1. clean Mo(110) surface, surface Mo atom (bonded to H and 10 Mo; level with the adsorbate-free surface's top heavy atom; one of 2 alike) beside the adsorbed product of the step EtSH → SEt* + H* (EtSH dissociates at a bond to H), coverage 0.89 per nm²: RPBE ΔSCF on r²SCAN+rVV10 geometries (remark: its lab check passed, but had no case like this; the product may have lower forms) Mo 3d5/2 BE (vs. E$_{F}$, one-point calibration to experiment) 227.72 eV, Mo 3d5/2 binding energy shift relative to the substrate peak -0.17 eV